DFT results

Formula	System	Method	Remark	Result
(101) surface of α-cristobalite SiO2 with a single-silanol density of 4.9 nm⁻²	etch step (*O)2SiCl2 + Cl2(g) → (*O)SiCl3 + *OCl (Cl2 breaking the Si-O back bond; once the site has reacted with 1 HCl), 1.63 nm² surface cell	RPBE//r2SCAN+rVV10	not checked against measurements	reactant adsorption energy (negative if bound) 0.11 eV; relative energy of the product (separated reactants = 0) 1.77 eV
β-Si3N4(0001) with a mixed termination of 6.0 OH nm⁻² and 6.0 NH nm⁻²	etch step (*N)2SiF2 + HF(g) → (*N)SiF3 + *NH (HF breaking the Si-N back bond; once the site has reacted with 1 HF; the site also has a dative bond to *NH2), 1.50 nm² surface cell	rev-vdW-DF2//r2SCAN+rVV10	not checked against measurements; the surface is metastable, as it has a lower form	reactant adsorption energy (negative if bound) -0.68 eV; relative energy of the product (separated reactants = 0) -0.84 eV
Si(110), with one H on each top Si atom	etch step H2O2(g) → H2O (near the surface, with no covalent bond to it) + O (on the site's own Si and its neighbour Si), with the surface's Si-Si parted (the first reaction of H2O2 near the Si-Si back bond of (*Si)(*SiH)SiF2; once the site has reacted with 1 HF), 1.25 nm² cell	RPBE//r2SCAN+rVV10	not checked against measurements	reactant adsorption energy (negative if bound) 0.01 eV; relative energy of the product (separated reactants = 0) -4.65 eV
slab of Ge(111) whose top-layer atoms are each capped with one H	etch step (*Ge)Ge(OH)3 + H2O(g) → *GeH + Ge(OH)4(g) (H2O breaking the last Ge-Ge back bond; once the site has reacted with 2 H2O), 1.25 nm² surface cell	r2SCAN+rVV10	not checked against measurements	reactant adsorption energy (negative if bound) -0.51 eV
bare monoclinic HfO2(001)	etch step *HfF + HF(g) → *HfF-F + H (on 1 O), where F is shared with Hf (HF splitting its H-F bond; once the site has reacted with 1 HF), 1.06 nm² cell	HSE06-D3(BJ)//r2SCAN+rVV10	not checked against measurements; the surface is metastable, as it has a lower form	adsorption energy before reaction (negative if bound) -0.37 eV; energy of reaction, separated reactants to product -2.50 eV